Calculated properties

PBEsol + defect scattering theory predicts that N_i in orthorhombic PdSi (space group Pnma, No. 62) (remark: not checked against measurements) has an orientationally averaged specific residual resistivity (dilute limit) of 28.2 μΩ cm per at.%.